DFT results

Calculations on ordered LaAs0.4P0.4Sb0.2 [C2/m] with GGA-PBEsol yield an average distance d_avg from P to the 6 nearest atoms of 3.020 Å and an average distance d_avg from As to the 6 nearest atoms of 3.058 Å.